DFT results

ωB97X-D3(BJ) run on gaseous MoCl5(OH), name: pentachloro(hydroxo)molybdenum finished: shortest centre–ligand Mo–Cl bond distance = 2.258 angstrom, longest Mo–Cl distance from the central atom to a ligand = 2.353 angstrom, R_Mo–O = 1.820 angstrom, smallest ∠(Cl–Mo–Cl) = 82 °, maximum Cl-Mo-Cl angle = 176 °, smallest angle between Mo–Cl and Mo–O bonds at the same Mo atom = 79 °
ωB97X-D3(BJ) run on gaseous MoCl2(OEt)⁻, quintet, anion of: dichloro(ethoxo)molybdenum finished: shortest centre–ligand Mo–Cl bond distance = 2.415 angstrom, longest Mo–Cl distance from the central atom to a ligand = 2.422 angstrom, R_Mo–O = 1.969 angstrom, Cl–Mo–Cl angle = 147 °, smallest angle between Mo–Cl and Mo–O bonds at the same Mo atom = 97 °, max. bond angle Cl-Mo-O = 116 °
ωB97X-D3(BJ) run on gaseous MoCl4(NH2), name: amidotetrachloromolybdenum finished: shortest centre–ligand Mo–Cl bond distance = 2.234 angstrom, longest Mo–Cl distance from the central atom to a ligand = 2.299 angstrom, R_Mo–N = 1.864 angstrom, smallest ∠(Cl–Mo–Cl) = 91 °, maximum Cl-Mo-Cl angle = 174 °, smallest angle between Mo–Cl and Mo–N bonds at the same Mo atom = 87 °
ωB97X-D3(BJ) run on gaseous MoCl4I⁻, triplet, anion of: tetrachloroiodomolybdenum finished: shortest centre–ligand Mo–Cl bond distance = 2.260 angstrom, longest Mo–Cl distance from the central atom to a ligand = 2.375 angstrom, R_Mo–I = 2.716 angstrom, smallest ∠(Cl–Mo–Cl) = 90 °, maximum Cl-Mo-Cl angle = 120 °, smallest angle between Mo–Cl and Mo–I bonds at the same Mo atom = 90 °
ωB97X-D3(BJ) run on gaseous MoCl3⁻, quintet, anion of: molybdenum trichloride finished: shortest centre–ligand Mo–Cl bond distance = 2.350 angstrom, longest Mo–Cl distance from the central atom to a ligand = 2.400 angstrom, smallest ∠(Cl–Mo–Cl) = 102 °, maximum Cl-Mo-Cl angle = 147 °
ωB97X-D3(BJ) run on gaseous MoCl5(NHMe2)⁻, triplet, anion of: pentachloro(dimethylamine)molybdenum finished: shortest centre–ligand Mo–Cl bond distance = 2.287 angstrom, longest Mo–Cl distance from the central atom to a ligand = 2.394 angstrom, R_Mo–N = 2.307 angstrom, smallest ∠(Cl–Mo–Cl) = 87 °, maximum Cl-Mo-Cl angle = 176 °, smallest angle between Mo–Cl and Mo–N bonds at the same Mo atom = 78 °
ωB97X-D3(BJ) run on gaseous MoCl5(SH), name: pentachloro(sulfanyl)molybdenum finished: shortest centre–ligand Mo–Cl bond distance = 2.260 angstrom, longest Mo–Cl distance from the central atom to a ligand = 2.295 angstrom, R_Mo–S = 2.309 angstrom, smallest ∠(Cl–Mo–Cl) = 84 °, maximum Cl-Mo-Cl angle = 159 °, smallest angle between Mo–Cl and Mo–S bonds at the same Mo atom = 73 °
ωB97X-D3(BJ) run on gaseous MoCl4(NCMe)⁻, quartet, anion of: (acetonitrile)tetrachloromolybdenum finished: shortest centre–ligand Mo–Cl bond distance = 2.332 angstrom, longest Mo–Cl distance from the central atom to a ligand = 2.406 angstrom, R_Mo–N = 2.176 angstrom, smallest ∠(Cl–Mo–Cl) = 94 °, maximum Cl-Mo-Cl angle = 154 °, smallest angle between Mo–Cl and Mo–N bonds at the same Mo atom = 84 °
ωB97X-D3(BJ) run on gaseous MoCl4(OiPr)⁻, triplet, anion of: tetrachloro(isopropoxo)molybdenum finished: shortest centre–ligand Mo–Cl bond distance = 2.294 angstrom, longest Mo–Cl distance from the central atom to a ligand = 2.415 angstrom, R_Mo–O = 1.845 angstrom, smallest ∠(Cl–Mo–Cl) = 88 °, maximum Cl-Mo-Cl angle = 178 °, smallest angle between Mo–Cl and Mo–O bonds at the same Mo atom = 90 °
PBE0-D3(BJ) run on gaseous MoCl5(OSiMe3) finished: closest Mo-Cl separation between the central atom and its ligands = 2.285 angstrom, d_max(Mo-Cl), center to ligand = 2.328 angstrom, Mo-O bond length (central atom to ligand) = 1.787 angstrom, partial charge on the central Mo from IAO population analysis = 1.43 e, Bader partial charge on the Mo centre = 2.48 e
ωB97X-D3(BJ) run on gaseous MoCl2(PMe3), name: dichloro(trimethylphosphine)molybdenum finished: shortest centre–ligand Mo–Cl bond distance = 2.354 angstrom, longest Mo–Cl distance from the central atom to a ligand = 2.367 angstrom, R_Mo–P = 2.415 angstrom, Cl–Mo–Cl angle = 167 °, smallest angle between Mo–Cl and Mo–P bonds at the same Mo atom = 91 °, max. bond angle Cl-Mo-P = 102 °